crystal & symmetry & case & functional & remark & result \\
\hline
ZrTi3S8 & P1 & - & PET-OMAD-S (machine-learned potential) & - & VRH shear modulus G 35.98 GPa; Young's modulus (Voigt–Reuss–Hill average) 94.17 GPa; highest phonon frequency at q = 0 for the cell used in the calculation 400.2 1/cm; energy relative to the composition-weighted average of TiS2 and ZrS2 in their P21/c forms 12.14 meV/atom; ν (Hill average) 0.309; polycrystalline longitudinal sound velocity 5.856 km/s \\
B2 CoFe & - & (110) biaxial strain, ε = -2.4% & MACE-MPA-0 (machine-learned potential) & without LO-TO splitting & highest phonon wavenumber at q = 0 (without LO–TO splitting) 253 1/cm \\
Cd3Se2Te & P3m1 & (0001) biaxial strain, ε = +1.5% & DFT (PBEsol) & - & strain energy 3.215 meV/atom; mean biaxial stress (tension positive) 1.129 GPa \\
ordered MgZn0.75Hg0.25As & P1 & - & DFT (PBEsol) & - & computed electronic band gap 0.00 eV \\
KLiPdF6 & P312 & - & hybrid DFT (HSE06) & - & computed minimum direct band gap 4.620 eV \\
ScGe2TaO8 & I-4m2 & - & hybrid DFT (HSE06) & - & computed minimum direct band gap 5.928 eV \\
Hf2MoNi & P4/mmm & - & SCAN & - & formation energy from the elements -0.30 eV/atom \\
NbCu2Pt & P4/mmm & - & TM & - & D(E) averaged from about 0.2 eV below to about 0.2 eV above EF 1.215 states/eV per atom; ⟨vF⟩ 2.969 10⁵ m/s \\
BeZn3O4 & I-42m & under 5 GPa pressure & optB86b-vdW+U & - & computed minimum direct band gap 2.255 eV \\
CaZrO3 & R3c & - & PET-OMAD-S (machine-learned potential) & without LO-TO splitting & highest phonon wavenumber at q = 0 (without LO–TO splitting) 747 1/cm \\
Ca4Sn6AlZn & P1 & - & DFT (PBEsol) & - & computed electronic band gap 0.00 eV \\
MgGa2SnN4 & I-42m & - & DFT (r2SCAN) & - & effective mass of electrons 0.16 m0 \\
ordered WGe0.25Si1.75 & P4mm & - & MACE-MPA-0 (machine-learned potential) & - & formation energy from the elements -0.30 eV/atom \\
CuNi4Al5 & P4/mmm & - & DFT (PBEsol) & - & compression modulus 164 GPa \\
Ru5Ge & P2/m & -1% uniaxial strain along [010] & HISS & - & average volume per atom 13.3 Å³ per atom \\
ordered In0.25Ga0.5Al0.25Sb & P-42m & (001) biaxial strain, ε = +1% & SevenNet-l3i5 (machine-learned potential) & without LO-TO splitting & highest phonon wavenumber at q = 0 (without LO–TO splitting) 256 1/cm \\
ZrP2O6F2 & P-3m1 & (0001) biaxial strain, ε = +3% & HSE06+D3(BJ) & - & computed minimum direct band gap 5.668 eV; strain energy 14.60 meV/atom; mean biaxial stress (tension positive) 5.870 GPa \\
hafnon (HfSiO4) & - & - & HSE06+BSE & - & binding energy E_bind of the lowest momentum-direct exciton 1.036 eV; first bright exciton energy EX 6.588 eV; n at 589 nm including e–h interaction 2.011 \\
NaLi2BrI2 & I4/mmm & under 1 GPa pressure & hybrid DFT (HSE06) & - & average volume per atom 25.8 Å³ per atom \\
ordered CaGa0.5Al0.5 & Cmcm & - & DFT (PBEsol) & - & ρ(300 K) 32.6 micro-ohm cm \\
YWO4 & Cmmm & - & BEEF-vdW & - & D(E) averaged from about 0.2 eV below to about 0.2 eV above EF 0.458 states/eV per atom \\
Pt2Zn5Au & I4/mmm & - & DFT (r2SCAN) & - & D(E) averaged from about 0.4 eV below to about 0.4 eV above EF 0.259 states/eV per atom; highest phonon frequency at q = 0 for the cell used in the calculation 192.4 1/cm; energy relative to the composition-weighted average of PtAu3 and PtZn3 in their P4/mmm forms -144.6 meV/atom \\
TaWMoRh & P4mm & - & hybrid DFT (HSE06) & without LO-TO splitting & highest phonon wavenumber at q = 0 (without LO–TO splitting) 263 1/cm \\
Co2NiGe2 & R3m & - & MACE-MPA-0 (machine-learned potential) & - & average volume per atom 12.0 Å³ per atom \\
Pd2Ge & P4/nmm & - & DFT (PBEsol) & - & D(E) averaged from about 0.2 eV below to about 0.2 eV above EF 0.179 states/eV per atom; intraband plasma frequency ωp (isotropic average) 3.174 eV; ωp (basal plane) 3.396 eV; c-axis Drude plasma frequency 2.675 eV; direction-averaged ρλ 29.14 10⁻¹⁶ Ω m²; (ρλ)_ab 23.94 10⁻¹⁶ Ω m² \\
B5N3Sb2 & Imm2 & - & rSCAN & - & spectral reflectance at 589 nm 61.66 %; extinction coefficient at 589 nm 2.909; index of refraction at 193 nm 1.797; extinction coefficient at 193 nm 1.826 \\
LiGaSSe & I212121 & - & DFT (PBEsol) & - & lowest optical-branch frequency at the BZ center (negative for an imaginary mode) 83.06 1/cm \\
FrCs3Br4 & Cmmm & (010) biaxial strain, ε = -0.75% & r2SCAN+D3(BJ)-ATM & without LO-TO splitting & highest phonon wavenumber at q = 0 (without LO–TO splitting) 88 1/cm \\
beta-AuSe & C2/m & - & HSE06+D3(BJ) & without LO-TO splitting & highest phonon wavenumber at q = 0 (without LO–TO splitting) 236 1/cm \\
InBSb2 & R3m & - & SevenNet-l3i5 (machine-learned potential) & - & formation energy from the elements 0.31 eV/atom \\
NiPt5Fe2 & I4/mmm & -3.6% biaxial strain in the (001) plane & DFT (r2SCAN) & - & D(E) averaged from about 0.2 eV below to about 0.2 eV above EF 0.686 states/eV per atom; spin polarization near the Fermi level -41.29 %; largest atomic spin magnetic moment 3.482 μB; strain energy 40.71 meV/atom; mean biaxial stress (tension positive) -13.77 GPa \\
Sr3CaO4 & Cmmm & - & HSE06+BSE & - & n at 589 nm including e–h interaction 1.986 \\